{"formula": "a-HfO2/a-SiO2 MIM structure (TiN(001) electrodes, added O dose of 1.7 × 10¹⁴ atoms/cm²)", "case": "model's 6 Ti atoms bonded to five N in the electrode in a stack", "xc": "PBEsol on r²SCAN geometries", "remark": "atoms' shifts narrowly missed their lab check; one small model of the interface", "average initial-state shift of the titanium 2p binding energy with respect to its mean value inside the electrode [eV]": 0.10, "lowest initial-state Ti 2p chemical shift referenced to the mean peak position inside the electrode [eV]": 0.05, "maximum initial-state contribution to the Ti 2p binding-energy shift, measured from the mean line inside the electrode [eV]": 0.14}